Computed values

Zr4N5 in C2/m, No. 12 | PET-MAD-S 1.6 (machine-learned potential) (remark: without LO-TO splitting) | maximum zone-center phonon frequency (no LO-TO splitting) 678 cm^-1
W in Pm-3n, Lu substituting for W (12-fold site), 1 in 32 | r²SCAN | density of states N(E) averaged over approximately EF ± 0.4 eV 0.495 states/eV per atom
2H-zinc monoselenide, Ta_Zn, Ta doping level: 4.17% | r²SCAN | a-axis lattice constant 4.019 Å | c lattice constant 6.584 Å | ΔV/V (per-atom volumes) 1.170 %
Rb2ZnGe in Cmcm, neutral Zn vacancy, 32-atom cell, from the pure elements | HSE06 (remark: doubtful: it includes the strain energy of another functional's geometry) | ΔEf 1.87 eV
LaPdGa in P31m, Al substituting for Ga, 1 in 9 | GGA-PBEsol | density of states N(E) averaged over approximately EF ± 0.4 eV 0.612 states/eV per atom
Mg2SiO4 in P-3m1, Be substituting for Si, 1 in 6 | HSE06 (remark: doubtful: the run may have ended in a false, metastable or unconverged electronic or spin state) | calculated largest energy gap near the Fermi level 4.604 eV | calculated energy gap between occupied and unoccupied states 0.000 eV | maximum spin magnetic moment on a single atom 0.536 Bohr magnetons [experiment: undoped Mg2SiO4 (forsterite, Pnma): optical gap = 7.5 eV (single crystal, onset of absorption, possibly excitonic, band gap may be higher, optical transmission)]
In2Rh3Mg in P4/mmm, No. 123 | GGA-PBEsol | density of states N(E) averaged over approximately EF ± 0.2 eV 0.243 states/eV per atom | VRH shear modulus G 77.87 GPa | Hill-averaged Young's modulus 200.6 GPa | C11 234.7 GPa | C12 120.9 GPa | C13 116.9 GPa
(110)-oriented Pt4CoFe5 surface in Pmmm, No. 47, 4.3 Å slab | PBEsol+SOC | surface energy 2.09 J/m^2
Au3Sn2Sb in C2/c, (100) surface, 10.2 Å film | r2SCAN+D3(BJ)-ATM | density of states N(E) averaged over approximately EF ± 0.2 eV 0.291 states/eV per atom
Ni3GeSi, (11-20) film, about 8 Å thick (on the ordered crystal's own axes), with Ti for the outermost Ge | GGA-PBEsol | workfunction 4.87 eV
ZnBeTe2, (010) thin film, ~8 Å thick ({11-20} of the parent hexagonal lattice), outermost Te replaced by S | GGA-PBEsol | electron affinity 3.26 eV
Pd2FeO6, free-standing 2D crystal | GGA-PBEsol (remark: doubtful) | workfunction 6.81 eV